Simulation summary

## SiO2/4H-SiC(11-20) stack, added C atom (bonded to 1 O at 1.22 Å and 2 Si at 1.88 to 1.92 Å; 4.7 Å into the amorphous SiO2 from the interface) at interstitial C (charge 0; 4.7 Å into the amorphous SiO2 from the interface) in a stack
HSE06 results
remark: one small model of the interface
ground-state IAO charge of C: -0.22 e